wet-chemical oxidation of the Ge-Si bond in native-oxide-capped SiGe (Ge(OSiH3)(SiH3)2-SiH3 cluster) by aqueous H2O2, multistep oxidation in 1 M etchant with 3 extra explicit solvent waters | ωB97M-V/SMD//B3LYP-D4 (remark: this method missed its lab check; ωB97M-V's barriers for Ge and SiGe are far above those from measured etch rates) | gas-phase electronic component of the free-energy barrier at 25 °C -10.0 kJ mol⁻¹ | contribution of the zero-point energy change to the free energy of activation at 25 °C 5.4 kJ mol⁻¹
the aqueous cleavage of the Si-O bond of Si(OH)3-OB(OH)3⁻ (a cluster model of borosilicate glass) by HF2⁻ with NH4⁺, 3 further explicit waters, etchant at 1 mol/L, its parts already together, associative path | ωB97M-V/SMD//B3LYP-D4 (remark: this method missed its lab check) | gas-phase electronic component of the free-energy barrier at 25 °C -82.4 kJ mol⁻¹ | solvation contribution to the Gibbs free energy of activation (implicit solvent, 25 °C) 51.8 kJ mol⁻¹ | contribution of the zero-point energy change to the free energy of activation at 25 °C 13.7 kJ mol⁻¹ | thermal enthalpy component of the free energy barrier at 25 °C -7.9 kJ mol⁻¹ | ΔG‡ − ΔH‡ at 25 °C (entropic term, −TΔS‡) 71.4 kJ mol⁻¹
the aqueous cleavage of the Sn-O bond of Sn(OH)3-OSn(OH)3 (a cluster model of SnO2) by HF, 6 further explicit waters, etchant at 1 mol/L, a path on which the metal first binds the new group | ωB97M-V/SMD//B3LYP-D4 (remark: this method missed its lab check; the vibrations don't confirm a saddle; the metal has fewer neighbors than in many solids, so may react far more easily than its film; the metal may hold too few waters; ωB97M-V's barriers on metals are below measured ones; forms with a further bridge, which can be much lower, were left out) | gas-phase electronic component of the free-energy barrier at 25 °C 15.1 kJ mol⁻¹ | solvation contribution to the Gibbs free energy of activation (implicit solvent, 25 °C) 43.3 kJ mol⁻¹ | contribution of the zero-point energy change to the free energy of activation at 25 °C -2.1 kJ mol⁻¹ | thermal enthalpy component of the free energy barrier at 25 °C -1.6 kJ mol⁻¹ | ΔG‡ − ΔH‡ at 25 °C (entropic term, −TΔS‡) 1.7 kJ mol⁻¹
reaction SiH(SiH3)2-SiH3 + HF2⁻ (Si-Si cleavage, aqueous, Si cluster model), no additional explicit waters, 1 M etchant, direct pathway without adduct formation | ωB97M-V/SMD//B3LYP-D4 (remark: this method missed its lab check; B3LYP-D4 and ωB97M-V disagree, so the saddle may be misplaced; a lower path may exist; with so few waters the barrier may be far off) | gas-phase electronic component of the free-energy barrier at 25 °C -76.2 kJ mol⁻¹ | solvation contribution to the Gibbs free energy of activation (implicit solvent, 25 °C) 119.3 kJ mol⁻¹ | contribution of the zero-point energy change to the free energy of activation at 25 °C 3.3 kJ mol⁻¹ | thermal enthalpy component of the free energy barrier at 25 °C 2.5 kJ mol⁻¹ | ΔG‡ − ΔH‡ at 25 °C (entropic term, −TΔS‡) 34.6 kJ mol⁻¹
HF2⁻-mediated Si–N bond scission in the SiBN model cluster SiF3-NHBH2 in water, with 3 extra explicit water molecules and 1 M etchant, via an associative route | ωB97M-V/SMD//B3LYP-D4 (remark: this method missed its lab check; ωB97M-V's Si-N barriers are far below those from measured etch rates) | gas-phase electronic component of the free-energy barrier at 25 °C 99.8 kJ mol⁻¹ | solvation contribution to the Gibbs free energy of activation (implicit solvent, 25 °C) -48.7 kJ mol⁻¹ | contribution of the zero-point energy change to the free energy of activation at 25 °C 0.4 kJ mol⁻¹ | thermal enthalpy component of the free energy barrier at 25 °C 1.8 kJ mol⁻¹ | ΔG‡ − ΔH‡ at 25 °C (entropic term, −TΔS‡) -3.8 kJ mol⁻¹
HF-mediated Hf–O bond scission in the HfO2 model cluster Hf(OH)3-OHf(OH)3 in water, pathway with the entering group first bound to the metal, at 1 M etchant with 2 more explicit waters | ωB97M-V/SMD//B3LYP-D4 (remark: this method missed its lab check; the metal has fewer neighbors than in many solids, so may react far more easily than its film; the metal may hold too few waters; ωB97M-V's barriers on metals are below measured ones; forms with a further bridge, which can be much lower, were left out) | gas-phase electronic component of the free-energy barrier at 25 °C 82.6 kJ mol⁻¹ | solvation contribution to the Gibbs free energy of activation (implicit solvent, 25 °C) -22.1 kJ mol⁻¹ | contribution of the zero-point energy change to the free energy of activation at 25 °C -6.3 kJ mol⁻¹ | thermal enthalpy component of the free energy barrier at 25 °C -0.3 kJ mol⁻¹ | ΔG‡ − ΔH‡ at 25 °C (entropic term, −TΔS‡) -0.3 kJ mol⁻¹
oxidation of the Si–H bond in the silicon cluster model SiH(SiH3)2–H by aqueous H2O2, no additional explicit waters, 1 M etchant, concerted oxidation | ωB97M-V/SMD//B3LYP-D4 (remark: this method missed its lab check) | gas-phase electronic component of the free-energy barrier at 25 °C 170.0 kJ mol⁻¹ | solvation contribution to the Gibbs free energy of activation (implicit solvent, 25 °C) -42.5 kJ mol⁻¹ | contribution of the zero-point energy change to the free energy of activation at 25 °C 2.3 kJ mol⁻¹ | thermal enthalpy component of the free energy barrier at 25 °C 0.4 kJ mol⁻¹ | ΔG‡ − ΔH‡ at 25 °C (entropic term, −TΔS‡) 38.4 kJ mol⁻¹
the aqueous cleavage of the Si-Si bond of SiH(SiH3)2-SiH3 (a cluster model of silicon) by OH⁻, 6 further explicit waters, etchant at 1 mol/L, associative path | ωB97M-V/SMD//B3LYP-D4 (remark: this method missed its lab check) | gas-phase electronic component of the free-energy barrier at 25 °C -47.5 kJ mol⁻¹ | solvation contribution to the Gibbs free energy of activation (implicit solvent, 25 °C) 46.9 kJ mol⁻¹ | contribution of the zero-point energy change to the free energy of activation at 25 °C 9.4 kJ mol⁻¹ | thermal enthalpy component of the free energy barrier at 25 °C 2.4 kJ mol⁻¹ | ΔG‡ − ΔH‡ at 25 °C (entropic term, −TΔS‡) 48.1 kJ mol⁻¹
aqueous cleavage of the Hf-O bond of Hf(OH)3-OTi(OH)3 (a cluster model of doped or mixed HfO2) by acid hydrolysis with H3O⁺, 1 M etchant, +3 explicit H2O, hydrolytic cleavage | ωB97M-V/SMD//B3LYP-D4 (remark: this method missed its lab check; the metal has fewer neighbors than in many solids, so may react far more easily than its film; the metal may hold too few waters; ωB97M-V's barriers on metals are below measured ones; forms with a further bridge, which can be much lower, were left out) | gas-phase electronic component of the free-energy barrier at 25 °C 105.6 kJ mol⁻¹ | solvation contribution to the Gibbs free energy of activation (implicit solvent, 25 °C) -53.3 kJ mol⁻¹ | contribution of the zero-point energy change to the free energy of activation at 25 °C 2.5 kJ mol⁻¹ | thermal enthalpy component of the free energy barrier at 25 °C -4.4 kJ mol⁻¹ | ΔG‡ − ΔH‡ at 25 °C (entropic term, −TΔS‡) 11.1 kJ mol⁻¹
the aqueous cleavage of the Si-C bond of SiF3-CH2SiH3 (a cluster model of SiC or SiCO) by NH2O⁻, 3 further explicit waters, etchant at 1 mol/L, associative path | ωB97M-V/SMD//B3LYP-D4 (remark: this method missed its lab check) | gas-phase electronic component of the free-energy barrier at 25 °C 179.3 kJ mol⁻¹ | solvation contribution to the Gibbs free energy of activation (implicit solvent, 25 °C) -57.6 kJ mol⁻¹ | contribution of the zero-point energy change to the free energy of activation at 25 °C -4.9 kJ mol⁻¹ | thermal enthalpy component of the free energy barrier at 25 °C -5.5 kJ mol⁻¹ | ΔG‡ − ΔH‡ at 25 °C (entropic term, −TΔS‡) 16.3 kJ mol⁻¹
the aqueous oxidation of the Si-Si bond of Si(SiH3)F2-SiH3 (a cluster model of silicon) by H2O2, no further explicit waters, etchant at 1 mol/L, one-step oxidation | ωB97M-V/SMD//B3LYP-D4 (remark: this method missed its lab check; a closed shell was kept, though an open one is lower; probably too high, as this functional overestimates saddles with a long O-O bond) | gas-phase electronic component of the free-energy barrier at 25 °C 95.3 kJ mol⁻¹ | solvation contribution to the Gibbs free energy of activation (implicit solvent, 25 °C) 0.0 kJ mol⁻¹ | contribution of the zero-point energy change to the free energy of activation at 25 °C 0.6 kJ mol⁻¹ | thermal enthalpy component of the free energy barrier at 25 °C 0.0 kJ mol⁻¹ | ΔG‡ − ΔH‡ at 25 °C (entropic term, −TΔS‡) 41.6 kJ mol⁻¹
Si-O bond cleavage of Si(OH)2F-OH by aqueous OH⁻, with 3 extra explicit water molecules and 1 M etchant, via an associative route | ωB97M-V/SMD//B3LYP-D4 (remark: this method missed its lab check) | gas-phase electronic component of the free-energy barrier at 25 °C 65.9 kJ mol⁻¹ | solvation contribution to the Gibbs free energy of activation (implicit solvent, 25 °C) -19.7 kJ mol⁻¹ | contribution of the zero-point energy change to the free energy of activation at 25 °C -3.5 kJ mol⁻¹ | thermal enthalpy component of the free energy barrier at 25 °C -4.8 kJ mol⁻¹ | ΔG‡ − ΔH‡ at 25 °C (entropic term, −TΔS‡) 11.6 kJ mol⁻¹
Sn-O hydrolysis step in acidic wet etching of SnO2 (modeled by the Sn(OH)2F-OSn(OH)3 cluster) with aqueous H3O⁺, 1 M etchant, +3 explicit H2O, hydrolytic cleavage | ωB97M-V/SMD//B3LYP-D4 (remark: this method missed its lab check; the metal has fewer neighbors than in many solids, so may react far more easily than its film; the metal may hold too few waters; ωB97M-V's barriers on metals are below measured ones; forms with a further bridge, which can be much lower, were left out) | gas-phase electronic component of the free-energy barrier at 25 °C 69.9 kJ mol⁻¹ | solvation contribution to the Gibbs free energy of activation (implicit solvent, 25 °C) -22.2 kJ mol⁻¹ | contribution of the zero-point energy change to the free energy of activation at 25 °C 0.8 kJ mol⁻¹ | ΔG‡ − ΔH‡ at 25 °C (entropic term, −TΔS‡) 4.5 kJ mol⁻¹
Ge–Ge bond-breaking reaction of N(CH3)4⁺/OH⁻ with Ge(OH)3-GeH3, a cluster model for germanium, in water, 1 M pre-complexed etchant, +3 explicit H2O, associative route | ωB97M-V/SMD//B3LYP-D4 (remark: this method missed its lab check; ωB97M-V's barriers for Ge and SiGe are far above those from measured etch rates) | gas-phase electronic component of the free-energy barrier at 25 °C -132.3 kJ mol⁻¹ | solvation contribution to the Gibbs free energy of activation (implicit solvent, 25 °C) 143.2 kJ mol⁻¹ | contribution of the zero-point energy change to the free energy of activation at 25 °C -0.7 kJ mol⁻¹ | thermal enthalpy component of the free energy barrier at 25 °C -2.5 kJ mol⁻¹ | ΔG‡ − ΔH‡ at 25 °C (entropic term, −TΔS‡) 61.5 kJ mol⁻¹
the aqueous cleavage of the Si-C bond of Si(OH)3-CF3 (a cluster model of a low-k film, as made or after a plasma) by OH⁻, 3 further explicit waters, etchant at 1 mol/L, associative path | ωB97M-V/SMD//B3LYP-D4 (remark: this method missed its lab check) | gas-phase electronic component of the free-energy barrier at 25 °C 52.2 kJ mol⁻¹ | solvation contribution to the Gibbs free energy of activation (implicit solvent, 25 °C) -4.1 kJ mol⁻¹ | contribution of the zero-point energy change to the free energy of activation at 25 °C -4.9 kJ mol⁻¹ | thermal enthalpy component of the free energy barrier at 25 °C -4.6 kJ mol⁻¹ | ΔG‡ − ΔH‡ at 25 °C (entropic term, −TΔS‡) 11.3 kJ mol⁻¹
wet-etch Ti-N bond cleavage of Ti(NH2)3-NHTi(NH2)3 by aqueous H3PO4 (cluster model of a nitrogen-rich nitride of Ti), pathway with the entering group first bound to the metal, at 1 M etchant with 3 more explicit waters | ωB97M-V/SMD//B3LYP-D4 (remark: this method missed its lab check; the metal has fewer neighbors than in many solids, so may react far more easily than its film; the metal may hold too few waters; ωB97M-V's barriers on metals are below measured ones; forms with a further bridge, which can be much lower, were left out) | gas-phase electronic component of the free-energy barrier at 25 °C -38.0 kJ mol⁻¹ | solvation contribution to the Gibbs free energy of activation (implicit solvent, 25 °C) 99.6 kJ mol⁻¹ | thermal enthalpy component of the free energy barrier at 25 °C -1.1 kJ mol⁻¹ | ΔG‡ − ΔH‡ at 25 °C (entropic term, −TΔS‡) 2.4 kJ mol⁻¹
OH⁻-mediated Ta–O bond scission in the Ta2O5 model cluster TaO(OH)2-OTaO(OH)2 in water, 1 M etchant, +2 explicit H2O, hydrolytic cleavage | ωB97M-V/SMD//B3LYP-D4 (remark: this method missed its lab check; rough, as its top isn't a saddle; the metal has fewer neighbors than in many solids, so may react far more easily than its film; the metal may hold too few waters; ωB97M-V's barriers on metals are below measured ones; forms with a further bridge, which can be much lower, were left out) | gas-phase electronic component of the free-energy barrier at 25 °C 40.3 kJ mol⁻¹ | solvation contribution to the Gibbs free energy of activation (implicit solvent, 25 °C) 18.0 kJ mol⁻¹ | contribution of the zero-point energy change to the free energy of activation at 25 °C -6.4 kJ mol⁻¹ | thermal enthalpy component of the free energy barrier at 25 °C -0.1 kJ mol⁻¹ | ΔG‡ − ΔH‡ at 25 °C (entropic term, −TΔS‡) -1.8 kJ mol⁻¹
aqueous cleavage of the Si-N bond of Si(OSi(OH)3)(OH)2-NHSiH3 (a cluster model of nitride with silica on it) by F⁻ with NH4⁺, 1 M pre-complexed etchant, +3 explicit H2O, associative route | ωB97M-V/SMD//B3LYP-D4 (remark: this method missed its lab check; ωB97M-V's Si-N barriers are far below those from measured etch rates) | gas-phase electronic component of the free-energy barrier at 25 °C -52.0 kJ mol⁻¹ | solvation contribution to the Gibbs free energy of activation (implicit solvent, 25 °C) 0.9 kJ mol⁻¹ | contribution of the zero-point energy change to the free energy of activation at 25 °C 22.2 kJ mol⁻¹ | thermal enthalpy component of the free energy barrier at 25 °C -8.3 kJ mol⁻¹ | ΔG‡ − ΔH‡ at 25 °C (entropic term, −TΔS‡) 75.4 kJ mol⁻¹
water attack on cluster-modeled GeS2 (GeH2(OH)-SGeH3) with Ge-S bond rupture in aqueous solution, pure water, 3 explicit water molecules added, via the associative pathway | ωB97M-V/SMD//B3LYP-D4 (remark: this method missed its lab check; rough, as its top isn't a saddle) | gas-phase electronic component of the free-energy barrier at 25 °C 50.8 kJ mol⁻¹ | solvation contribution to the Gibbs free energy of activation (implicit solvent, 25 °C) -10.6 kJ mol⁻¹ | contribution of the zero-point energy change to the free energy of activation at 25 °C 5.3 kJ mol⁻¹ | thermal enthalpy component of the free energy barrier at 25 °C -3.2 kJ mol⁻¹
aqueous Ge–Ge bond scission in the Ge model cluster Ge(GeH3)(OH)F–GeH3 by HF, with 3 extra explicit water molecules and 1 M etchant, via an associative route | ωB97M-V/SMD//B3LYP-D4 (remark: this method missed its lab check; ωB97M-V's barriers for Ge and SiGe are far above those from measured etch rates) | gas-phase electronic component of the free-energy barrier at 25 °C 101.6 kJ mol⁻¹ | solvation contribution to the Gibbs free energy of activation (implicit solvent, 25 °C) -17.2 kJ mol⁻¹ | contribution of the zero-point energy change to the free energy of activation at 25 °C 3.3 kJ mol⁻¹ | thermal enthalpy component of the free energy barrier at 25 °C 0.1 kJ mol⁻¹ | ΔG‡ − ΔH‡ at 25 °C (entropic term, −TΔS‡) 50.7 kJ mol⁻¹